First-principles data

crystal	functional	metal–substrate distance [Å]
TiN(001) in contact with CeO₂(111) (fluorite structure)	r2SCAN+rVV10	1.98
Pb(001) on BaO(001) (rock salt structure)	r2SCAN+rVV10	3.09
Cu(111) on NaTaO3(010) (orthorhombic perovskite structure)	r2SCAN+rVV10	2.12
Fe(110) in contact with HfO₂(210) (polar orthorhombic hafnia structure)	r2SCAN+rVV10	1.54